Computed values

SrFeZn₂H₈ in P3̄m1, #164 by r2SCAN => net moment 0.0 μB per atom